crystal  case  theory  remark  change in electron barrier height at the top interface relative to the stoichiometric interface [eV]
zero-bias junction of w-AlN(0001) with Ti-terminated TiN(111) on both sides  8 cation planes thick, rock-salt TiN strained to fit the film, abrupt single-domain model, with 1/3 N removed for each outermost cation at its top interface, polarized toward the top interface  TASK on r²SCAN+rVV10 geometries  not checked against measurements; sensitive to spin; sensitive to spin in the reference capacitor  -0.64